With r2SCAN, we obtain for Fe$_{2}$BP [P2$_{1}$, monoclinic] a net magnetic moment μ of 0.00 Bohr magnetons per atom.